DFT results

| Crystal | Symmetry | Theory | Remark | Mixing energy relative to MgHN and CaHN in the Ama2 structure [meV/atom] |
|---|---|---|---|---|
| CaMg3H4N4 | P2 | HSE06 | doubtful: the cell and its end members may not have kept one structure | 53.04 |